Computed values

amorphous In-Ga-Zn oxide (In:Ga:Zn = 3:2:1), O atom (bonded to 3 In and 1 Ga; 2.86 Å from the defect) at an O vacancy holding two H (charge +2; as one H on metal and a hydroxyl; the missing O was bonded to 2 In and 1 Ga; nearest metals In at 2.0 Å, In at 2.1 Å, Ga at 2.8 Å, Ga at 3.0 Å and Ga at 3.4 Å) / HSE06 on r2SCAN geometries (remark: such values missed their lab check; a learned potential made the glass) / ¹⁷O QCC (C_Q): 3.91 MHz
a shorted capacitor of polar (Pca21) HfO2 (001) between Mo(110) electrodes, 8 cation planes thick, bcc Mo strained to fit the film, abrupt single-domain model, polarization counted from cubic fluorite, with 1/2 O removed and 1/2 N added for each outermost cation at its top interface, polarized toward the top interface / r2SCAN+rVV10 (remark: not checked against measurements; includes any change in the interface's reconstruction) / energy change from the stoichiometric interface (relative to O2 and N2 at 0 K, uncorrected): 2.21 eV per O replaced
amorphous indium-zinc oxide (2:1 In:Zn), O atom (neighbours In at 2.08 Å (which has 6 O), In at 2.08 Å (6 O), In at 2.15 Å (6 O); 3.44 Å from the defect) at an O vacancy holding one H (charge +1; as H on metal; the missing O was bonded to 3 In; nearest metals In at 2.0 Å, In at 2.3 Å, In at 3.4 Å, In at 3.6 Å and In at 3.8 Å) / LAK on r2SCAN geometries (remark: such values missed their lab check; a learned potential made the glass) / ¹⁷O QCC (C_Q): 4.03 MHz / EFG asymmetry parameter η: 0.64
interstitial O near the interface of amorphous Al2O3 on amorphous InGaZn4O7, 5.7 Å into the amorphous InGaZn4O7 from interface 1, bonded to 1 Ga + 2 Zn at charge +1, bonded to 3 Ga at charge -2 / HSE06 (remark: one site in one model; shallow levels aren't counted; includes a wider rearrangement of the stack; the defect moves or rebonds away from this site; its depth differs with its charge) / stable charge state at the VBM of amorphous InGaZn₄O₇: 1 e / charge state of lowest formation energy at the conduction band minimum of amorphous InGaZn₄O₇: -2 e
a-In–Ga–Zn–O with cation ratio In:Ga:Zn = 2:1:2, H atom (neighbours In at 1.77 Å (which has 4 O), Zn at 1.97 Å (4 O), In at 2.36 Å (4 O); nearest O at 2.45 and 2.62 Å) at an O vacancy with one H 2.2 Å away (charge -1; as H on metal; the missing O was bonded to 3 In and 1 Ga; the metals nearest to the vacant site are Ga at 1.6 Å, In at 2.2 Å, In at 2.5 Å, In at 2.5 Å and Ga at 3.4 Å) / HSE06 on r2SCAN geometries (remark: such values missed their lab check, which had only other elements; a learned potential made the glass; it may ionize in a larger cell; metals trap two of the electrons, and in HSE06 such forms are almost never as stable as charge +1) / electric quadrupole coupling constant C_Q of the ²H nucleus: 0.053 MHz / EFG asymmetry parameter η: 0.41
amorphous In-Zn oxide (In:Zn = 1:5), Zn atom (bonded to 4 O; 3.58 Å from the defect) at an O vacancy holding one H (charge +1; as H on metal; the missing O was bonded to 2 In and 2 Zn; nearest metals Zn at 1.9 Å, In at 2.2 Å, In at 2.4 Å, Zn at 2.7 Å and Zn at 3.6 Å) / HSE06 on r2SCAN geometries (remark: such values missed their lab check; a learned potential made the glass) / ⁶⁷Zn NMR quadrupolar coupling parameter C_Q: 15.9 MHz
reaction AlH(N(CH3)2)2* → Al(N(CH3)2)2* + H* on Al-terminated D023-ZrAl3(110) / harmonic transition-state theory on RPBE//rev-vdW-DF2 / base-10 logarithm of the forward reaction rate constant in s⁻¹ at 200 °C: 10.4 / base-10 logarithm of the forward reaction rate constant in s⁻¹ at 300 °C: 11.0 / base-10 logarithm of the forward reaction rate constant in s⁻¹ at 400 °C: 11.4 / log10(k_rev/s⁻¹) at 300 °C, per site at unit coverages: 11.3 / log10 of the fraction of gas-phase collisions with the surface that lead to reaction at 300 °C: 0.0
wurtzite AlN (P63mc), Ti on Al's site next to Zr on Al's site, charge -2, atom: Ti with 4 N at 2.05 to 2.10 Å and 1 Zr at 2.60 Å, part of the defect / r²SCAN / net Bader charge on Ti in the ground state: 1.35 e
transition state 1 of aqueous acid hydrolysis by H₃O⁺ cleaving the Ge-O bond of Ge(OH)₃-OGe(OH)₃, modelling GeO₂, 6 further explicit waters, etchant at 1 mol/L, associative path; at this point: Ge-O forms / ωB97M-V/SMD//B3LYP-D4 / Wiberg bond index of the Ge–O bond to the leaving group: 0.74 / IAO charge on the central Ge atom: 1.76 e / intrinsic atomic orbital (IAO) charge of the departing oxygen: -0.93 e / Wiberg bond order of the Ge–O bond being formed: 0.15
single V adatom on clean GaN(10-10) / r2SCAN+rVV10 (remark: a lower site may have been missed; the adatom is metastable, as it's lower once it enters or rearranges the surface; functionals disagree on its spin) / shortest distance to an N atom at the most stable adsorption site: 1.97 Å / adatom z coordinate at its ground-state site, with the clean surface's topmost atom at z = 0: 1.39 Å / q_Bader at the most stable adsorption site: 0.96 e / unsigned Hirshfeld spin moment of the adatom in its ground-state adsorption site: 2.78 Bohr magnetons
4H-CSi (P6₃mc), (B_C + Fᵢ) complex, 4H polytype, charge -1, spin 1/2, on the quasi-cubic site of C, about Cs symmetry, nucleus: B with 4 Si at 1.91 to 2.03 Å and 1 F at 2.14 Å, part of the defect and with the most spin / HSE06 (remark: this charge is never the stable one) / nuclear quadrupole coupling constant of ¹¹B: 2.09 MHz / EFG asymmetry parameter η: 0.31 / spin density integrated over the atom's Voronoi cell: 0.413 electrons / s contribution to the site's PAW-sphere spin magnetisation: 0.016 electrons / Np↑ − Np↓ in the atom's PAW sphere: 0.245 electrons
clean InP(110) surface, etch step COF2(g) → COF (on 1 P) + F (on 1 In) (COF2 breaking its C-F bond), 1.47 nm² cell / rev-vdW-DF2//r2SCAN+rVV10 (remark: not checked against measurements; the adsorbed state is a chemically bound adduct; the path starts from an adduct) / ΔE_ads before reaction (negative if bound): -0.62 eV